Simulation summary

1. indium gallium oxide (amorphous, 1 In per 2 Ga), O atom (bonded to 2 In and 2 Ga at 1.90 to 2.49 Å), quenched sample no. 6, free of defects: LAK on r2SCAN geometries (remark: such values missed their lab check; a learned potential made the glass) quadrupole coupling C_Q of ¹⁷O -3.23 MHz
2. indium gallium oxide (amorphous, 1 In per 5 Ga), O atom (bonded to 1 In and 2 Ga; 3.42 Å from the defect) at an O vacancy with one H 3.0 Å away (charge -1; as H on metal; the missing O was bonded to 3 Ga; the metals nearest to the vacant site are Ga at 1.4 Å, Ga at 1.7 Å, Ga at 2.2 Å, Ga at 3.5 Å and Ga at 3.5 Å): LAK on r2SCAN geometries (remark: such values missed their lab check; a learned potential made the glass; metals trap two of the electrons, and in HSE06 such forms are almost never as stable as charge +1; includes a lasting rearrangement of the glass) quadrupole coupling C_Q of ¹⁷O 4.22 MHz
3. amorphous Ga-Zn oxide (Ga:Zn = 2:1), O atom (bonded to 2 Ga and 2 Zn; 3.14 Å from the defect) at interstitial H (charge -1; as H on metal; nearest metals Zn at 1.6 Å, Zn at 1.7 Å, Zn at 2.8 Å, Ga at 3.0 Å and Zn at 3.1 Å): r2SCAN meta-GGA (remark: such values missed their lab check; a learned potential made the glass; usually not the lowest form at this charge) quadrupole coupling C_Q of ¹⁷O 2.64 MHz, field-gradient asymmetry η 0.81
4. amorphous InGaZnO4, O atom (bonded to 3 Ga; 2.48 Å from the defect) at an O vacancy holding one H (charge -1; as H on metal; the missing O was bonded to 1 In, 2 Ga and 1 Zn; nearest metals Ga at 1.5 Å, Zn at 1.7 Å, In at 2.4 Å, Ga at 2.5 Å and Ga at 2.9 Å): LAK on r2SCAN geometries (remark: such values missed their lab check; a learned potential made the glass; it may ionize in a larger cell; metals trap two of the electrons, and in HSE06 such forms are almost never as stable as charge +1) quadrupole coupling C_Q of ¹⁷O 4.90 MHz
5. gallium zinc oxide (amorphous, 5 Ga per 1 Zn), O atom (bonded to 2 Ga and 1 Zn; 3.95 Å from the defect) at an O vacancy (charge +2; the missing O was bonded to 3 Ga; nearest metals Ga at 1.9 Å, Ga at 2.2 Å, Ga at 2.3 Å, Ga at 3.0 Å and Ga at 3.5 Å): HSE06 on r2SCAN geometries (remark: such values missed their lab check; a learned potential made the glass) quadrupole coupling C_Q of ¹⁷O 5.16 MHz
6. amorphous In-Ga oxide (In:Ga = 2:1), O atom (bonded to 3 In; 2.76 Å from the defect) (the lower in coupling of 2 such) at an O vacancy holding one H (charge +1; as H on metal; the missing O was bonded to 2 In and 1 Ga; nearest metals Ga at 1.9 Å, In at 2.1 Å, In at 2.2 Å, In at 3.4 Å and In at 3.6 Å): HSE06 on r2SCAN geometries (remark: such values missed their lab check; a learned potential made the glass) quadrupole coupling C_Q of ¹⁷O 2.72 MHz